We ran ωB97M-V//ωB97X-D3(BJ) on the MoS + F⁺ + 2e⁻ channel in the electron ionization of gas-phase MoSF (remark: not checked against measurements) and found that its reaction threshold energy from thermochemistry at 0 K is 23.08 eV.
We ran rev-vdW-DF2//r²SCAN+rVV10 on MoO2Cl2 adsorbed on clean C54-TiSi2(001) (slab cell with a surface area of 1.57 nm²) (remark: not checked against measurements; the slab has a lower form) and found that its E_ads of the molecule (negative = bound) is -5.18 eV.
When Al,Y-codoped polar orthorhombic (Pca2_1) ZrO2 with Al on 3.12% and Y on 3.12% of the cation sites and compensating vacancies on 1.56% of the O sites (stress-free cell, one SQS of composition Zr30AlYO63, uniform +P to -P reversal, polar ↔ spacer layers) is calculated with HSE06 on r²SCAN+rVV10 geometries, the calculated band gap E_g (at the transition state) is 5.3 eV.
When bond cleavage in isolated TiCl4(AsH3)⁻ giving TiCl4⁻ + AsH3 is calculated with ωB97M-V//ωB97X-D3(BJ) (remark: not checked against measurements; far from the other functionals), the 0 K dissociation energy is 0.03 eV.
When a Ga atom (neighbours O at 1.84, 1.87 and 1.88 Å; H at 1.52 Å; nearest metal Zn at 2.94 Å; 1.52 Å from the defect) at an O vacancy holding one H (charge -1; as H on metal; the missing O was bonded to 3 Ga; nearest metals Ga at 1.5 Å, Ga at 1.7 Å, Ga at 2.1 Å, Ga at 3.2 Å and Ga at 3.4 Å) in amorphous Ga-Zn mixed oxide with a molar Ga-to-Zn ratio of 5:1 is calculated with r²SCAN (remark: not checked against measurements; a learned potential made the glass; metals trap two of the electrons, and in HSE06 such forms are almost never as stable as charge +1; without the cell's charged background, about 0.2 eV higher per unit of positive charge; with the core hole its sign may differ), the initial-state Ga 1s binding energy relative to the average for gallium in the defect-free film is -0.34 eV and the Ga 1s binding energy shift in the initial-state approximation, relative to the same atom without the defect is -0.19 eV.
We ran r²SCAN+rVV10 on the band of the skeletal bend at N bonded to two C and Hf (mixed with the skeletal bend at Hf bonded to five C, two N and O; one mode per cell) at the reacting site before the step O-H* + O-Hf(C5H5)(NMe2)2* → (O)2Hf(C5H5)(NMe2)* + HNMe2 (earlier: HfCp(NMe2)3 binds at O-H and loses NMe2 as HNMe2) on a-SiO2 (4.1 OH/nm²) (A_cell = 1.5 nm²) (remark: not checked against measurements; one small patch, and a learned potential made the glass; less sure, as it couples to atoms that were held) and found that its I_IR per cell (E ⊥ surface) is 2.4 km/mol.
We ran unimolecular rate theory on ωB97M-V//PBE0-D3(BJ) on gaseous ZrF3 (10 Pa in N2 carrier gas at 100 Pa) (remark: this method missed its lab check on main-group rates; a ground state's spin is unsure) and found that its lg(k_upper / s⁻¹) at 100 °C, one-step unimolecular decomposition, sum over channels is -79.0, its lg(k_upper / s⁻¹) at 200 °C, one-step unimolecular decomposition, sum over channels is -59.4, its lg(k_upper / s⁻¹) at 300 °C, one-step unimolecular decomposition, sum over channels is -46.7 and its lg(k_upper / s⁻¹) at 400 °C, one-step unimolecular decomposition, sum over channels is -37.9.
When an H atom (neighbours Zn at 1.79 Å (which has 4 O), Ga at 1.95 Å (5 O); nearest O at 2.37 and 2.49 Å) at interstitial H (charge 0; as H on metal; nearest metals Zn at 1.8 Å, Ga at 1.9 Å, Ga at 2.8 Å, Ga at 2.8 Å and Zn at 3.1 Å) in amorphous indium gallium zinc oxide with an atomic ratio of In:Ga:Zn = 1:3:2 is calculated with LAK on r²SCAN geometries (remark: a learned potential made the glass; this form is never the stable one in HSE06), the spin-up minus spin-down s-electron count in the atomic PAW sphere is 0.189 electrons.
When CH3CH(CH3)NCHCHNC(CH)CH3 adsorbed on Al/Ni-terminated NiAl(110) is calculated with rev-vdW-DF2 (remark: this method missed its lab check), the ΔE_f (vs. CH4(g), NH3(g), H2(g)) is 7.42 eV.
When layered hexagonal GaN doped with 50 cat% Sc, held flat (lattice-matched in plane to wurtzite (0001), biaxially strained by -3%, one SQS supercell (Ga24Sc24N48)) is calculated with HSE06 on r²SCAN+rVV10 geometries (remark: this method missed its lab check), the calculated band gap E_g (counting any defect levels) is 2.8 eV.
We ran r²SCAN+rVV10 on bare m-HfO2(-111) with adsorbed SiH3(NiPr2) (intact molecule, surface coverage 0.76 nm^-2) (remark: at best metastable, as a reacted form is lower in r2SCAN+rVV10) and found that its surface deformation energy is 0.78 eV, its distortion energy of the adsorbate, E_dist,ads is 1.78 eV, its interaction energy of adsorbate and substrate frozen in their adsorbed geometries is -3.93 eV and its dispersion component of the adsorption energy from the nonlocal correlation functional is -0.72 eV.
We ran DFT-LDA on vacancy-compensated Mg-doped Pca2₁ HfO2, Mg on 3.12% of cation sites and vacancies on 1.56% of O sites (zero stress, single Hf31MgO63 SQS, single domain, axis 1 ∥ long axis, axis 3 ∥ P (fluorite reference)) (remark: not checked against measurements) and found that its piezoelectric coefficient d33 is -2.2 pm/V, its piezoelectric coefficient d31 is -1.2 pm/V, its piezoelectric coefficient d32 is -2.0 pm/V, its piezoelectric coefficient d15 is -1.7 pm/V, its piezoelectric coefficient d24 is 7.7 pm/V and its piezoelectric strain coefficient d33,f of a laterally clamped film, along c is -3.32 pm/V.
When Rh(CH2CHCHCH2)Cp adsorbed on Rh(211) is calculated with r²SCAN+rVV10//rev-vdW-DF2 (remark: the same calculation in rev-vdW-DF2 missed its lab check on binding energies; the slab's lower magnetic state isn't used), the harmonic Gibbs free energy of adsorption at 10 Pa and 200 °C is -3.11 eV, the harmonic Gibbs free energy of adsorption at 10 Pa and 300 °C is -2.83 eV and the harmonic Gibbs free energy of adsorption at 10 Pa and 400 °C is -2.55 eV.
We ran harmonic transition-state theory on rev-vdW-DF2 on the reaction acac* + HI* → Hacac* + I* on Ir(111) (Hacac: acetylacetone (enol), acac: acetylacetonate) (remark: this method missed its lab check on barriers; the path may rise further; only an estimate, as no saddle converged) and found that its log10 of the forward rate constant in s⁻¹ at 200 °C, per site at unit coverages is 5.9, its log10 of the forward rate constant in s⁻¹ at 300 °C, per site at unit coverages is 7.1, its log10 of the forward rate constant in s⁻¹ at 400 °C, per site at unit coverages is 7.9 and its log10 of the backward rate constant in site⁻¹ s⁻¹ at 300 °C and unit coverages is -5.5.
We ran transition-state theory on HSE06-D3(BJ) on r²SCAN+rVV10 geometries on a single N2 molecule on suspended single-layer h-BN containing a one-ring, six-atom vacancy with 6 singly H-terminated edge atoms (remark: not checked against measurements; rough, by a factor of ten or more; no tunnelling) and found that its log10(k/s⁻¹) for crossing the permeation barrier, per pore, from the gas at 1 bar and 25 °C is -23.0 and its log10(k/s⁻¹) for crossing the permeation barrier, per pore, from the gas at 1 bar and 400 °C is -7.0.
When the reaction [C6H17N2Si]* + CoCp2 → C5H5* + [C6H17N2Si]Co(C5H5)* (CoCp2 = bis(cyclopentadienyl)cobalt) at a full inhibitor layer of bis(dimethylamino)dimethylsilane (bound by SiMe2(NMe2)2 → SiC6H17N2* + ½ H2; 0.7 per nm²) on bare Co(0001) (1.47 nm² cell) is calculated with r²SCAN+rVV10 (remark: not checked against measurements), the ΔE_TS (vs. separated reactants) is 0.16 eV, the E_a from the adsorbed state is 1.18 eV and the reaction energy to the adsorbed products, relative to the separated reactants is -0.68 eV.
When the step NH3* + F* → NH2* + HF* on Mo(110) with a preadsorbed F coverage of 10.7 nm⁻² (lateral cell area: 1.12 nm²) is calculated with harmonic transition-state theory on optB88-vdW//rev-vdW-DF2 (remark: the same calculation in rev-vdW-DF2 missed its lab check on clean surfaces' barriers; an adsorbed state may be short-lived; the layer has a lower arrangement that the search missed; the layer rearranges into a higher form than its reference, and a lower one may exist), the log10 of the backward rate constant in site⁻¹ s⁻¹ at 300 °C and unit coverages is 9.9.
When the gas-phase dissociative electron attachment e⁻ + SiH3(SiMe3) → SiH3 + SiMe3⁻ is calculated with B2GP-PLYP-D3(BJ)//ωB97X-D3(BJ) (remark: not checked against measurements), the reaction threshold energy from thermochemistry at 0 K is 2.53 eV.
We ran r²SCAN+rVV10 on one Co atom on free-standing monolayer 1H-WS2 with one W vacancy (remark: this method missed its lab check) and found that its binding energy at the global-minimum site with respect to the free atom, positive if bound is 7.84 eV, its lowest-energy-site energy with respect to bulk cobalt is -2.94 eV and its ΔE_min (ref. adatom on pristine sheet) is -5.69 eV.
When a Zn atom (bonded to 4 O and 1 H; to 4 O without the defect; 1.76 Å from the defect) at interstitial H (charge -1; as H on metal; nearest metals Zn at 1.7 Å, Zn at 1.8 Å, Ga at 2.5 Å, Zn at 3.1 Å and Ga at 3.3 Å) in amorphous Ga-Zn mixed oxide with a molar Ga-to-Zn ratio of 1:1 is calculated with r²SCAN (remark: such values missed their lab check; a learned potential made the glass; usually not the lowest form at this charge), the QCC C_Q for Zn-67 is 14.4 MHz and the asymmetry η_Q of the quadrupole coupling tensor is 0.58.
When SiI3OC(CH3)(CHC(CH3)(O)) on a PtSi(011) surface with an outermost Si layer (Miller indices for b < a < c) is calculated with rev-vdW-DF2 (remark: a lower, chelated state may have been missed), the d(O_ads–Si_surf), shortest is 1.67 angstrom, the d(C_ads–Si_surf), shortest is 1.98 angstrom, the max. C-C bond length (adsorbate) is 1.52 angstrom, the maximum C–O bond distance in the adsorbate is 1.45 angstrom, the d(O–Si) in the adsorbate is 1.63 angstrom and the maximum Si–I bond distance in the adsorbate is 2.48 angstrom.
We ran rev-vdW-DF2 on SiF2CH3(a) → SiFCH3(a) + F(a) on the Si-terminated (112) face of the tetragonal polymorph of WSi2 (remark: not checked against measurements) and found that its reaction energy with each species adsorbed separately is -0.19 eV.
We ran r²SCAN on the Σ = 5 (740)/(810) asymmetrical tilt boundary about [001] in face-centred cubic Cu and found that its largest cavity radius, center to nearest nucleus is 2.04 angstrom.
When the reaction Si(OH)3-OGa(OH)2(H2O) + OH⁻ (aqueous Si–O cleavage, Ga silicate cluster model) (3 added explicit waters, c(etchant) = 1 mol/L, along the associative path) is calculated with ωB97M-V/SMD//B3LYP-D4 (remark: this method missed its lab check; includes the metal's uptake of water; the metal may hold too few waters; forms with a further bridge, which can be much lower, were left out), the G(reactant complex) − G(separated reactants) at 25 °C is -70.8 kJ/mol, the Gibbs activation energy ΔG‡ of TS1 measured from the separate reactants (2 H transfers with formation of the Si-O bond, 25 °C) is 33.7 kJ/mol, the free energy of the adduct intermediate relative to the isolated reactants at 25 °C is -23.1 kJ/mol, the G(TS2) − G(separated reactants) for the Si–O bond-breaking step at 25 °C is -13.7 kJ/mol and the G_rel of the product complex (25 °C, reference: infinitely separated reactants) is -56.0 kJ/mol.